{"formula": "HfZr3N4", "sg": "P-6m2", "xc": "PET-OMAD-S (machine-learned potential)", "lowest optical phonon at the zone centre (negative if imaginary) [cm⁻¹]": 104.0}
{"formula": "AlB2P2As", "sg": "I-4m2", "xc": "DFT (LDA)", "lowest optical phonon at the zone centre (negative if imaginary) [cm⁻¹]": 149.4}